First-principles data

When the dissociation of SiHBr₃* into SiBr₃* and H* on the Si-terminated TiSi(210) surface (lattice parameters b < c < a) is calculated with harmonic transition-state theory on rev-vdW-DF2 (remark: this method missed its lab check on barriers; it probably has a faster way to split), the base-10 logarithm of the forward reaction rate constant in s⁻¹ at 200 °C is 12.7, the base-10 logarithm of the forward reaction rate constant in s⁻¹ at 300 °C is 12.7, the base-10 logarithm of the forward reaction rate constant in s⁻¹ at 400 °C is 12.7, the log10 of the reverse rate constant in s⁻¹ at 300 °C, per site at unit coverages is 9.0 and the log10 of the reactive sticking coefficient at 300 °C is 0.0.
We ran r2SCAN with a full core hole on an O atom (neighbours Ga at 1.84 Å (which has 4 O), Ga at 1.96 Å (5 O), In at 2.11 Å (5 O); 2.43 Å from the defect) at an O vacancy (charge +2; the missing O was bonded to 1 In, 1 Ga and 1 Zn; nearest metals In at 2.5 Å, Zn at 2.7 Å, Ga at 2.8 Å, Zn at 3.0 Å and In at 3.1 Å) in amorphous InGaZnO4 of low density (5.24 g/cm³) (remark: such values missed their lab check; a learned potential made the glass) and found that its change in oxygen K-edge X-ray absorption onset energy from that of the same atom without the defect is -0.20 eV and its O K-edge absorption centroid shift relative to the same atom without the defect is -0.08 eV.
We ran harmonic transition-state theory on RPBE//rev-vdW-DF2 on the reaction cyclo[CH2CH2CH2CH2CH]* → cyclo[CH2CH2CH2CHCH]* + H* on Ru(10-15) and found that its base-10 logarithm of the forward reaction rate constant in s⁻¹ at 200 °C is 12.6, its base-10 logarithm of the forward reaction rate constant in s⁻¹ at 300 °C is 12.7, its base-10 logarithm of the forward reaction rate constant in s⁻¹ at 400 °C is 12.8 and its log10 of the reverse rate constant in s⁻¹ at 300 °C, per site at unit coverages is 7.7.
We ran rev-vdW-DF2 on the reaction CH3CH2CH2CH3* → CH3CH2CH2CH2* + H* on Al/Ir-terminated IrAl(110) and found that its stretched C-H bond length in the TS geometry (bond breaking) is 1.53 Å, its magnitude of the TS imaginary frequency with the slab atoms held fixed is 759 cm⁻¹, its q_Bader(ads) at the TS is -0.04 e and its zero-point energy correction to the forward activation energy is -0.11 eV.
We ran RPBE on rescaled r2SCAN geometries on the N–vacancy complex in cubic Al (aluminium) (space group Fm3̄m, no. 225) (vacancies in thermal equilibrium, N₂ partial pressure of 1 bar, neglecting compound formation) (remark: not checked against measurements; a site further from the vacancy may bind it more) and found that its log₁₀ ceq (dissolved N atoms per host atom, T = 100 °C) is -6.9, its log₁₀ ceq (dissolved N atoms per host atom, T = 400 °C) is -5.2 and its log₁₀ ceq (dissolved N atoms per host atom, T = 800 °C) is -4.4.
We ran DFT-HSE06 on the B-Zn pair (B_Si–Zn_Si) in elemental silicon-I (charge 0, spin 1/2, about Cs symmetry, nucleus: Si with 3 Si at 2.32 to 2.36 Å and 1 Zn at 2.42 Å, with the most spin, mean of 2 alike) (remark: the ground state is unsure; probably depends on the cell's size; the isotropic part lacks core polarization) and found that its ²⁹Si isotropic hyperfine coupling constant is -53.1 MHz and its anisotropic part b of the silicon-29 hyperfine interaction (where A∥ = a + 2b) is -22.8 MHz.
When the aqueous reaction HF + C3H12O2Si3 (SMILES O[Si]1(O)C[SiH2]C[SiH2]C1) → SiF(OH)2(CH2SiH2CH2SiH2CH3) (1 M in pure H2O, no dissociation, no explicit solvent waters) is calculated with LC-ωPBE-D3(BJ)/SMD//B3LYP-D4 (remark: checked against only a few measurements; the continuum hydrates HF too weakly), the Gibbs free energy of reaction at 25 °C is -101.5 kJ mol⁻¹.
When interstitial Ir (Irᵢ) in α-quartz silicon(IV) oxide (spin-polarized, total moment 1 μB at charge state 0 and 0 μB at charge state -1) is calculated with DD-r2SCAN, the ΔQ (0/-1) is 6.34 amu^½ Å and the maximum ionic displacement between the 0 and -1 charge states is 0.36 Å.
When interstitial Pd in B-Ta2O5 (space group C2/c) (in the growth that favours it most, with chemical potentials relative to the elements of 0 eV for Pd) is calculated with r2SCAN with HSE06 band edges (remark: a lower state may be missing; not checked against measurements), the ΔEf(q = +3) with the Fermi energy at the VBM is -4.89 eV, the ΔEf(q = +2) with the Fermi energy at the VBM is -2.76 eV, the ΔEf(q = +1) with the Fermi energy at the VBM is -0.09 eV, the ΔEf(q = 0) with the Fermi energy at the VBM is 2.75 eV and the formation energy for EF in the middle of the band gap is 1.98 eV.
We ran LAK on r2SCAN geometries on β-phase Ga₂O₃ (C2/m) doped on Ga sites to Ce/(Ce + Ga) = 2.5 at.% (9.5×10²⁰ Ce atoms/cm³) (neutral dopant in a periodic supercell, site coordinated by 6 O, undoped r2SCAN lattice parameters, without SOC) (remark: the same calculation in HSE06 missed its lab check; dopant states pin the Fermi level, so the carrier count is an estimate) and found that its theoretical doping-induced band gap change between the host-like band edges is 0.108 eV.
We ran PBEsol on r2SCAN+rVV10 geometries on Sn-doped BaTiO₃ perovskite (2 Sn replacing Ti per 8 f.u.) (monoclinic Cm, one special quasirandom structure, stress-free, pseudocubic axes a ≤ b ≤ c) (remark: this method missed its lab check) and found that its ε∞ along a is 5.52, its b-axis optical permittivity is 5.52 and its clamped-ion dielectric constant in the c direction is 5.32.
We ran rev-vdW-DF2 on a vacancy on an outer site of S in free-standing monolayer TiS3 (remark: not checked against measurements) and found that its neutral formation energy referenced to α-S is 0.30 eV, its formation energy in charge state 0 with the chemical potentials at the Ti-rich limit is -1.09 eV and its formation energy in charge state 0 with the chemical potentials at the S-rich limit is 0.30 eV.
When an In atom (neighbours O at 2.07, 2.07, 2.20, 2.23, 2.35 and 2.38 Å; nearest metal Zn at 3.21 Å; 2.74 Å from the defect) at interstitial H (charge +1; as a hydroxyl; nearest metals In at 2.6 Å, Zn at 2.6 Å, In at 2.7 Å, In at 3.1 Å and In at 3.2 Å) in amorphous In-Zn-O with In:Zn = 2:1 is calculated with HSE06 on r2SCAN geometries (remark: such values missed their lab check, which had only other elements; a learned potential made the glass; includes a lasting rearrangement of the glass), the ¹¹⁵In C_Q is -334 MHz and the electric field gradient asymmetry parameter is 0.61.
When zincblende AlN with 33.3% In cation substitution (σ = 0, single SQS configuration, Al₃₂In₁₆N₄₈) is calculated with HSE06 on r2SCAN+rVV10 geometries (remark: not checked against measurements), the valence-band-edge shift from the wurtzite phase, referenced to the anions is 0.01 eV and the CBO with respect to the wurtzite phase (anion-aligned, positive if higher than in wurtzite) is -0.19 eV.
We ran DFT-PBEsol on w-ZnSe with a 180° domain wall on (101̄0) (zigzag inversion domain boundary IDB*) (remark: not checked against measurements) and found that its domain wall energy density is 134.2 mJ/m², its domain-wall migration barrier per unit area is 241.2 mJ/m² and its ΔP across the domain wall is 116.8 μC cm⁻².
We ran PBE0-D3(BJ)//ωB97X-D3(BJ) on the gas-phase dissociation 1-C6H12 → CH2CHCH2CH2CH2 + CH3 (parent molecule: 1-hexene) (remark: not checked against measurements) and found that its D_0 is 3.67 eV.
When the gas-phase reaction SiCl(CH3)3 + Si(O)(OSiH3)3 → SiCl(CH2)(CH3)2 + Si(OH)(OSiH3)3 (second reactant: a molecular model of a non-bridging oxygen, which is an Si-O radical; surface modeled: silica) is calculated with r2SCAN-D4//ωB97X-D3(BJ) (remark: not checked against measurements), the ΔH‡ (298 K, doublet path, vs. separated reactants) is -36.0 kJ mol⁻¹.
We ran r2SCAN+rVV10 on the reaction BCl3 → BCl2* + Cl* on a-HfO₂ with an OH site density of 6.7 sites/nm² (surface cell area 1.19 nm²) (remark: one patch of a glass that a learned potential made; other bonds change too) and found that its B-O distance of the bond formed in the reaction, in the product geometry is 1.32 Å and its Cl-Hf distance of the bond formed in the reaction, in the product geometry is 2.63 Å.
We ran ωB97M-V/SMD//B3LYP-D4 on the hydrolysis of the Si–Cl bond of SiCl₂(OH)-Cl in water (associative pathway in pure water, 3 extra explicit H2O) (remark: this method missed its lab check) and found that its Gibbs free energy of the reactant complex relative to the separated reactants at 25 °C is 9.2 kJ mol⁻¹, its free energy of the Si–O bond-forming transition state TS1 relative to the isolated reactants at 25 °C is 33.8 kJ mol⁻¹, its relative Gibbs energy of intermediate 1 (adduct, 25 °C, separated reactants = 0) is 18.7 kJ mol⁻¹, its Gibbs energy ΔG of the 2nd intermediate (addition complex) relative to the infinitely separated reactants at 25 °C is 4.7 kJ mol⁻¹, its ΔG‡ for Si-Cl bond cleavage via TS3 measured from the separated reactants at 25 °C is 5.9 kJ mol⁻¹ and its free energy of the product complex with respect to the isolated reactants at 25 °C is -32.8 kJ mol⁻¹.
We ran DFT-PBEsol on interstitial O at the Σ5 (210)[001] symmetric tilt grain boundary in fcc Cu (30-site bicrystal (narrowest width 3.6 Å, GBs 12 Å apart) with one O per 0.14 nm² of GB, stretched normal to the GB plane at 0 K with the lateral cell vectors frozen) (remark: not checked against measurements; the boundary with O gave way in part first, so it may depend much on the loading steps) and found that its change in ideal tensile strength (ITS) with respect to the undoped grain boundary is -40.5 %.
We ran DFT-r2SCAN on off-center O on the Si site in orthorhombic RhSi (rhodium monosilicide) (space group Pnma, no. 62) (remark: not checked against measurements) and found that its defect formation energy relative to the lowest-energy O site at the Rh-rich limit where a native defect becomes spontaneous is 0.00 eV, its defect formation energy relative to the lowest-energy O site at the Si-rich limit where a native defect becomes spontaneous is 4.17 eV and its ΔEf relative to the most stable O site (midpoint chemical potentials) is 1.06 eV.
We ran ωB97X-D3(BJ) on ligand exchange between TaCl₅ and SiH₃N(CH₃)₂ to give Ta(N(CH₃)₂)Cl₄ and SiH₃Cl in the gas phase and found that its length of the first reactant's tantalum–chlorine bond undergoing reaction is 2.27 Å, its MBO of the reacting Ta–Cl bond in reactant 1 is 1.22, its Hirshfeld stockholder charge of the first reactant's tantalum atom is 0.61 e, its bond distance d(Si–N) (reactant 2, reacting bond) is 1.72 Å, its Si–N Mayer bond order in the second reactant (reacting bond) is 1.11 and its q_Hirshfeld(Si) in reactant 2 is 0.34 e.
We ran r2SCAN+rVV10 on Fe grown pseudomorphically on V(110) (remark: this method missed its lab check on wetting; the program warned about an electronic state; the slab's magnetism may be an artefact) and found that its ΔE per atom for adding monolayer 1 from unstrained bulk metal (< 0 for wetting) is -0.08 eV, its ΔEf (ML 2) per atom vs. unstrained bulk metal is -0.03 eV, its ΔEf (ML 3) per atom vs. unstrained bulk metal is 0.06 eV, its Δγ for the first monolayer, bulk-metal reference is -0.21 J/m2, its adsorption energy per atom of the first monolayer, free-atom reference (positive = exothermic) is 4.97 eV and its energy per film atom to move the first monolayer from on top of the substrate to just below its top layer is 0.14 eV.
We ran ωB97M-V//ωB97X-D3(BJ) on the gas-phase dissociative ionization e⁻ + GaMe2(OH2) → GaMe2⁺ + H2O + 2 e⁻ (remark: not checked against measurements) and found that its minimum energy thermochemically required for the reaction at 0 K is 6.18 eV.